Calculated properties

Task: estimate the MACE-MPA-0 (machine-learned potential) result for AlInPt$_3$Zn$_3$ (space group Amm2, orthorhombic) (remark: without LO-TO splitting).
Answer: highest optical phonon frequency at Γ 319 cm^-1

Task: estimate the DFT-PBE result for Co$_8$Ta$_3$Ti (space group P3m1, trigonal) (-0.75% uniaxial strain along [0001]).
Answer: DOS within ~0.4 eV of E$_F$ 1.353 states/eV per atom